At the PBE+U level, GdCo5As2P (space group Cmcm) shows a magnetic moment of 0.64 μ_B/atom.